Computed values

Formula & Space group & Theory & ΔH_f [eV atom⁻¹] & lab value \\
\hline
GdAlO3 perovskite & Pnma & HSE06+D3 & -3.5 & formation enthalpy -1785 kJ/mol (perovskite, 298 K) \\
phase II CsNO3 & - & PET-OMat (a learned potential that was trained on PBE), at its own relaxed structure and not DFT's & -1.0 & formation enthalpy -494.2 kJ/mol (II, 298 K) \\